First-principles data

Al<sub>2</sub>Ni(100) surface (I4/mmm, #139), 8.0 Å thin film; DFT-LDA (remark: doubtful: it includes the strain energy of another functional's geometry); surface energy per unit area 1.75 J/m²